interstitial H in amorphous In-Ga-Zn oxide (In:Ga:Zn = 2:3:1), 174-atom sample no. 5 / HSE06 (remark: a learned potential made the glass; the activation energy is too high, to judge by measurements) / Em (long-range, from the deepest site), q = +1 1.56 eV
Al/Ta co-doped tetragonal HfO₂ (P42/nmc) with 6.25% Al and 6.25% Ta on the cation sites, on a (001) polar-phase template at -2% epitaxial strain, in its own energetically favored orientation, one Hf₂₈Al₂Ta₂O₆₄ quasirandom configuration / r2SCAN (remark: the same calculation in r2SCAN+rVV10 missed its lab check; the tetragonal cell is distorted, and is tetragonal only on average) / mean static relative permittivity at constant strain 23.3 / static εr normal to the film (constant strain, C4 axis along the film normal) 17.0 / lowest principal low-frequency permittivity at constant strain, electronic plus ionic 16.9 / intermediate principal value of the clamped static dielectric tensor 21.6 / greatest principal value of the static relative permittivity tensor at zero strain change 31.5
hydroxylated (1̄11) face of monoclinic-phase HfO₂ bearing 2.3 terminal and 2.3 bridging OH groups per square nanometer, intact adsorbed imidazole, adsorbed at an areal density of 0.76/nm² / r2SCAN on r2SCAN+rVV10 geometries / change in vacuum level on adsorption (after minus before) -1.17 eV
amorphous SiBCN network in which 8% of the atoms are hydrogen (simulation cell Si₂₈B₂₄N₅₄C₈H₁₀), reaction Si-N + HF → Si-F + H-N of one molecule with one Si-N bond, one site chosen for a low TS energy: bond length 1.86 Å, Si under attack bound to 3 N and 1 C, departing N bound to 3 Si at 107° and 119° from the bond / r2SCAN+rVV10 (remark: barely checked against measurements; the glass is a bond-switching model; this glass's gap and easiest reactions may be those of defects; probably about 0.2 eV too low, to judge by coupled cluster on molecules; the attacked bond doesn't fully break) / ETS (vs. free gas + empty glass) -0.74 eV / ΔE‡ relative to the molecule's lowest minimum beside the bond 0.17 eV
rhombohedral MoS₂, Pᵢ center / r2SCAN+rVV10 (remark: the spin is unsure; a lower state may be missing) / unpaired-spin count for q = +3 0.0 / unpaired-spin count for q = +1 0.0 / unpaired-spin count for q = 0 1 / unpaired-spin count for q = -1 0.0
F/α-cristobalite SiO₂(101) at a coverage of 4.9 nm⁻², etch step (*O)3SiF + ClF3(g) → (*O)2SiF2 + *OClF2 (ClF3 breaking the Si-O back bond), cell area 1.63 nm² / transition-state theory on rev-vdW-DF2//r2SCAN+rVV10 (remark: r2SCAN+rVV10 missed its lab check on barriers; a lower path may exist) / log10 of the reaction rate per free site in s⁻¹ from the gas phase at 1 Torr and 25 °C -7.3 / log10 of the reaction rate per free site in s⁻¹ from the gas phase at 1 Torr and 250 °C -3.9 / log10 of the reaction rate per free site in s⁻¹ from the gas phase at 1 Torr and 600 °C -1.9 / log10 of the rate constant in s⁻¹ for reaction from the adsorbed state at 25 °C -0.5 / log10 of the rate constant in s⁻¹ for reaction from the adsorbed state at 250 °C 4.5 / log10 of the rate constant in s⁻¹ for reaction from the adsorbed state at 600 °C 7.2
short-circuited Mo(110)/Pca2_1-Hf₀.₅Zr₀.₅O₂(001)/Mo(110) heterostructure, 8 cation planes thick, ordered alloy, bcc Mo strained to fit the film, abrupt single-domain model, polarization counted from cubic fluorite, with 1/6 O removed for each outermost cation at its top interface, polarized away from the top interface, planes counted from the interface that the polarization points away from / r2SCAN+rVV10 (remark: not checked against measurements) / layer-projected DOS at the Fermi energy, cation layer 7 0.0078 per eV per cation / layer-projected DOS at the Fermi energy, cation layer 8 0.16 per eV per cation
gas-phase dissociative electron attachment e⁻ + SiCl2(OEt) → SiCl(OEt)⁻ + Cl / PBE0-D3(BJ)//ωB97X-D3(BJ) (remark: not checked against measurements) / Eth (thermochemical, 0 K) 2.31 eV